Calculated properties

Formula, Symmetry, Case, Functional, Result, measured
ordered Sn0.125Si0.875, No. 160, "Al-on-Si substitution (site 7 of 7), 3.57% Al", GGA-PBEsol, unit-cell edge length a 3.928 Å; lattice constant c 39.07 Å; average of the 4 shortest interatomic distances from the doping site 2.461 Å; lattice volume change on a per-atom basis 0.649 %, -
Sb2STe2, R3m, -, MACE-MPA-0+D3(BJ) (machine-learned potential), elastic constant C44 28.50 GPa, -
(010)-oriented ordered Hf0.5Zr0.5Se2 surface, No. 11, 4.0 Å film, GGA-PBE, specific surface energy 0.25 J m⁻², -
(11-20)-oriented wurtzite cadmium(II) telluride surface, No. 186, 7.0 Å film, GGA-PBE, electron affinity (EA) 3.73 eV, "CdTe (cubic, F-43m): electron affinity = 4.28 eV"